First-principles data

formula  space group  theory  result
Mg₂Zr₄CN  #164  r2SCAN  V/N 18.7 Å³/atom
Pd₆AlBi  #123  r2SCAN  mean net atomic charge of Pd from Bader analysis -0.40 e; mean net atomic charge of Al from Bader analysis 1.71 e; mean net atomic charge of Bi from Bader analysis 0.71 e
La₃Mg₃Ga₈  #71  r2SCAN  reflectance at 450 nm 61 %; reflectance at 550 nm 59 %; reflectance at 633 nm 60 %; reflectance at 650 nm 60 %
CuFe₂Se₄  #227  r2SCAN  net spin moment 0.00 μB/atom
Y2AlGe  Amm2  r2SCAN  bulk modulus B_0 77 GPa
Ti₃Rh₃Ge₂Si  #189  r2SCAN  mean atoms-in-molecules (AIM) basin volume for Ti 10.3 Å³; mean atoms-in-molecules (AIM) basin volume for Rh 18.2 Å³; mean atoms-in-molecules (AIM) basin volume for Ge 17.5 Å³; mean atoms-in-molecules (AIM) basin volume for Si 12.2 Å³
C₂₂H₁₀N₈PtS₈  #2  r2SCAN+rVV10 shifted to the HSE06 gap  real part of the refractive index at 589 nm with the electric field 53° off the b axis 2.08; 589 nm refractive index along an indicatrix axis inclined at 32° to a 2.83; real part of the refractive index at 589 nm with the electric field 41° off the b axis 4.53
K2AgNp2Se6  P-1  r2SCAN+rVV10  V/N 30.5 Å³/atom
Mg5Pt3  C2/m  r2SCAN  V/N 17.6 Å³/atom
Sr₂Mg₂Zn  #15  r2SCAN  N_4d(E_F) of Sr in states/(eV·Sr atom) 0.99; N_3d(E_F) of Zn in states/(eV·Zn atom) 0.005
V₅Si₂As  #140  r2SCAN  V/N 13.2 Å³/atom
Na3IBr6  P21/c  r2SCAN+rVV10  I 5p PDOS per atom integrated over occupied states 4.2; Br 4p PDOS per atom integrated over occupied states 5.5; occupied Br 4p band centre relative to the VBM -1.49 eV